Computed values

| formula | space group | system | method | result |
|---|---|---|---|---|
| MgPdPt | Pnma | (210) surface | PET-MAD, on a structure that it relaxed and DFT didn't | adsorption energy of atomic carbon with the structure optimized and evaluated by a machine-learning potential 2.12 eV |
| MoAs2 | C2/m | (20-1) surface | PET-MAD, on a structure that it relaxed and DFT didn't | adsorption energy of atomic carbon with the structure optimized and evaluated by a machine-learning potential 2.97 eV; adsorption energy of atomic oxygen with the structure optimized and evaluated by a machine-learning potential 0.76 eV; E_ads(C) − E_ads(O) (MLIP relaxation and energies) 2.21 eV |
| SnPt2Sb | P-6m2, #187 | (10-10) surface plane | learned potential, on a structure that it relaxed and DFT didn't | adsorption energy of atomic carbon with the structure optimized and evaluated by a machine-learning potential 4.29 eV; adsorption energy E_ads of CH3 (structure optimized and energy computed with a machine-learning interatomic potential) 0.51 eV; ΔE_ads(C) − ΔE_ads(CH3) (MLIP energies, MLIP-relaxed geometry) 3.77 eV |
| L12 Ir3Ta | - | (111) surface plane | PET-MAD, on a structure that it relaxed and DFT didn't | adsorption energy of atomic carbon with the structure optimized and evaluated by a machine-learning potential 1.28 eV; adsorption energy of atomic oxygen with the structure optimized and evaluated by a machine-learning potential -0.55 eV; E_ads(C) − E_ads(O) (MLIP relaxation and energies) 1.83 eV |